First-principles data

compound & space group & system & theory & electron band mass [m_e] \\
\hline
TaSbO5 & I4mm & at 5 GPa & PBEsol & 1.25 \\
Ge$_{2}$SiN$_{4}$ & Cc & - & GLLB-SC & 0.30 \\